Calculated properties

At the DD-RSH-CAM level, an iron substitutional on gallium in wurtzite GaN (space group P63mc) (remark: a charge may not be stable; this method missed its lab check) shows an upper limit of the stable charge-state range of 1 e.
According to HSE, a sulfur substitutional on oxygen in ordered Hf0.5Zr0.5O2 (space group Cmmm) (at the 4j Wyckoff position with 2 Hf and 1 Zr nearest neighbors at an average distance of 2.10 Å) (remark: a further charge may be stable) has an upper limit of the stable charge-state range of 6 e and a lowest charge state that is stable of 0.00 e.
At the DD-RSH-CAM level, H on O's site in rutile TiO2 (space group P42/mnm) (remark: a further charge may be stable; this method missed its lab check) shows an upper limit of the stable charge-state range of 1 e and a lowest charge state that is stable of 0.00 e.
At the r²SCAN+rVV10 with HSE06 band edges level, interstitial C in Ge4Se3S (space group P-1) (an ordered alloy) (remark: a lower state may be missing; a charge may not be stable) shows an upper limit of the stable charge-state range of 2 e.
At the r²SCAN+rVV10 with HSE06 band edges level, Sn on Hf's site in 1T-HfS2 (space group P-3m1) shows an upper limit of the stable charge-state range of 0.00 e.
According to r²SCAN+rVV10 with HSE06 band edges, Cu on Cd's site in wurtzite CdSe (space group P63mc) (remark: a further charge may be stable; this method missed its lab check) has an upper limit of the stable charge-state range of 0.00 e and a lowest charge state that is stable of -1 e.
According to HSE, a calcium substitutional on indium in ordered In0.125Al0.875N (space group Cm) (ordered alloy) (remark: a lower state may be missing; a further charge may be stable; not checked against measurements) has an upper limit of the stable charge-state range of 1 e and a lowest charge state that is stable of -1 e.
According to DD-RSH-CAM, a copper interstitial defect in trigonal Te (remark: a lower state may be missing; this method missed its lab check) has an upper limit of the stable charge-state range of 1 e and a lowest charge state that is stable of 0.00 e.
At the DD-RSH-CAM level, a boron substitutional on aluminum in wurtzite AlN (space group P63mc) (remark: a further charge may be stable) shows an upper limit of the stable charge-state range of 2 e and a lowest charge state that is stable of 0.00 e.
At the DD-RSH-CAM level, a silicon interstitial defect in γ-InSe (remark: a lower state may be missing; this method missed its lab check) shows an upper limit of the stable charge-state range of 2 e and a lowest charge state that is stable of 0.00 e.
According to DD-RSH-CAM, a molybdenum interstitial defect in ferroelectric LiNbO3 (space group R3c) (remark: a lower state may be missing; a further charge may be stable; the guest may have taken a host atom's site; this method missed its lab check) has an upper limit of the stable charge-state range of 6 e.
According to DD-RSH-CAM, a chromium substitutional on hafnium in monoclinic HfO2 (space group P21/c) (remark: this method missed its lab check) has an upper limit of the stable charge-state range of 1 e and a lowest charge state that is stable of -2 e.
At the r²SCAN with HSE06 band edges level, H on F's site in rutile MgF2 (space group P42/mnm) shows an upper limit of the stable charge-state range of 2 e and a lowest charge state that is stable of 0.00 e.
At the DD-RSH-CAM level, an antimony substitutional on tantalum in B-Ta2O5 (remark: the carriers may be the host's own; a charge may not be stable) shows an upper limit of the stable charge-state range of 2 e.
At the r²SCAN with HSE06 band edges level, S on N's site in ScAl7N8 (space group Cm) (an ordered alloy, on the 2a site with 4 Al neighbours at a mean 1.94 Å) (remark: a further charge may be stable; this method missed its lab check) shows an upper limit of the stable charge-state range of 1 e and a lowest charge state that is stable of 0.00 e.
At the DD-RSH-CAM level, interstitial Cr in β-Ga2O3 (space group C2/m) (remark: a lower state may be missing; a further charge may be stable; the carriers may be the host's own; a charge may not be stable; this method missed its lab check) shows an upper limit of the stable charge-state range of 5 e.
According to r²SCAN+rVV10 with HSE06 band edges, a sodium substitutional on molybdenum in 2H-MoS2 (remark: a further charge may be stable) has an upper limit of the stable charge-state range of 0.00 e.
At the DD-RSH-CAM level, an arsenic substitutional on oxygen in MgAl2O4 spinel (space group Fd-3m) (remark: a further charge may be stable; this method missed its lab check) shows an upper limit of the stable charge-state range of 3 e and a lowest charge state that is stable of -1 e.
According to r²SCAN with HSE06 band edges, a vanadium substitutional on silicon in 4H-SiC (space group P63mc) (substitutional site 2a, coordination number 4 with C ligands, mean bond length at the site 1.88 Å) (remark: this method missed its lab check) has an upper limit of the stable charge-state range of 1 e and a lowest charge state that is stable of -1 e.
According to HSE, a silver interstitial defect in tetragonal SnO (remark: a lower state may be missing; this method missed its lab check) has an upper limit of the stable charge-state range of 1 e and a lowest charge state that is stable of 0.00 e.
At the HSE level, a copper interstitial defect in ZrSiO4 (space group I41/amd) (remark: a lower state may be missing; the carriers may be the host's own; a charge may not be stable; a further charge may be stable; this method missed its lab check) shows an upper limit of the stable charge-state range of 3 e and a lowest charge state that is stable of -1 e.
At the HSE level, Hf on W's site in 2H-WSe2 (space group P63/mmc) (remark: a lower state may be missing) shows an upper limit of the stable charge-state range of 0.00 e.
At the dielectric-dependent range-separated hybrid r²SCAN level, Al on S's site in free-standing monolayer 1T-SnS2 (remark: a further charge may be stable) shows a largest stable q (signed) of 0.00 e and a stable charge state, min. of -2 e.
At the HSE level, a chlorine interstitial defect in fluorite CaF2 (remark: a lower state may be missing; this method missed its lab check) shows an upper limit of the stable charge-state range of 1 e and a lowest charge state that is stable of -1 e.